Computed values

We ran r2SCAN on Ca8AgZn2 (No. 12) and found that its bulk modulus B0 is 24 GPa. When HfNi5Ge (No. 123) is calculated with r2SCAN, the imaginary dielectric function ε2 (interband only) at 0.5 eV is 15, the imaginary dielectric function ε2 (interband only) at 0.75 eV is 20, the imaginary dielectric function ε2 (interband only) at 1 eV is 26, the imaginary dielectric function ε2 (interband only) at 1.25 eV is 37, the imaginary dielectric function ε2 (interband only) at 1.5 eV is 47 and the imaginary dielectric function ε2 (interband only) at 2 eV is 33. We ran r2SCAN on MgPdPtGa (No. 216) and found that its volume-normalized absorption cross section of a small nanosphere in water (400–700 nm) is 34 μm²/μm³ and its volume-normalized absorption cross section of a small nanosphere in water (700–1350 nm) is 2.6 μm²/μm³. We ran r2SCAN+rVV10 on K2GeBr2Cl2 (No. 139) and found that its average volume per atom is 31 Å³ per atom. When SrZnPdF6 (No. 149) is calculated with HSE06, the calculated minimum vertical gap between the valence and conduction bands is 4.66 eV. We ran r2SCAN+rVV10 shifted to the HSE06 gap on LiSr2CeSe4 (No. 10) and found that its calculated E_onset − Eg is 1.74 eV, its threshold energy for direct absorption of 10 per micrometer is 4.37 eV, its direct-transition absorption coefficient α(589 nm) is 0.00 per μm and its ideal PCE at 0.5 μm absorber thickness (direct transitions only) is 4.2 %. When Tl2MnInO6 (No. 1) is calculated with r2SCAN, the stiffness matrix element C44 is 49.8 GPa, the stiffness matrix element C55 is 56.9 GPa, the stiffness matrix element C66 is 64.6 GPa, the stiffness matrix element C14 is 2.1 GPa, the stiffness matrix element C15 is -1.8 GPa and the stiffness matrix element C16 is 15.6 GPa. When orthorhombic CoSe2 (Pnnm) is calculated with r2SCAN + SOC, the μ_orb of Co (spins ∥ b) is 0.051 μB, the μ_orb of Se (spins ∥ b) is 0.005 μB, the μ_orb of Co (spins ∥ c) is 0.052 μB and the μ_orb of Se (spins ∥ c) is 0.003 μB. When Co2HfTe3 (P21/m) is calculated with r2SCAN+rVV10, the average volume per atom is 24 Å³ per atom. When NiAs-type titanium monoantimonide is calculated with r2SCAN, the reflectivity (450 nm) is 46 %, the reflectivity (550 nm) is 47 %, the reflectivity (633 nm) is 46 % and the reflectivity (650 nm) is 46 %. When Hg3Sb2Br2 (No. 2) is calculated with r2SCAN+rVV10, the conduction-band density-of-states effective mass is 0.45 m₀, the conduction-band effective DOS at 300 K is 7.5e+18 cm^-3, the energy separation to the next conduction band is 0.89 eV, the valence-band hole effective mass is 0.17 m₀, the hole DOS effective mass is 0.89 m₀ and the effective density of states at the valence band edge at 300 K is 2.1e+19 cm^-3. We ran r2SCAN+rVV10 on Rh2Bi5 (C2/c) and found that its Rh-site Vzz is 1.56 ×10²¹ V/m² and its ηQ(Rh) is 0.55. When Li2CePN (I4/mcm) is calculated with r2SCAN, the energy spacing of the two uppermost valence bands is 0.01 eV. When Ta4FeNi (No. 124) is calculated with r2SCAN, the saturation magnetization is 0.099 T and the spin polarization P at the Fermi energy is -1 %. When La5PtCu2 (I4/mcm) is calculated with r2SCAN, the per-atom electron population of the occupied Cu(3d) states is 9.7 and the copper 3d band centre (filled states only, Fermi level at zero) is -3.16 eV. When ScHfRu2 (P4/mmm) is calculated with r2SCAN, the reflectivity (450 nm) is 43 %, the reflectivity (550 nm) is 48 %, the reflectivity (633 nm) is 49 % and the reflectivity (650 nm) is 48 %.